- Mg2Cd2Sn2Se5S (Cm): r²SCAN+D3(BJ)-ATM E_f -0.85 eV/atom
- TiTaAgC (R3m): RPA@r²SCAN E_f -0.39 eV/atom
- Cu₂MoBr₆ (R3̄): TM (remark: doubtful: it includes the strain energy of another functional's geometry) E_f -0.55 eV/atom
- YVN₂ (P6₃/mmc): r2SCAN meta-GGA E_f -1.38 eV/atom
- Y₆LuScO₂ (Fm3̄m): rev-vdW-DF2 (remark: doubtful: it includes the strain energy of another functional's geometry) E_f -1.21 eV/atom
- SbGaF₆ (R3̄): PET-MAD-S 1.6+D3(BJ) (machine-learned potential) E_f -2.63 eV/atom
- Zn₂SnSiAs₄ (I4̄2m): DFT-LDA E_f -0.15 eV/atom
- LiKO (R3m): GGA-PBEsol E_f -1.34 eV/atom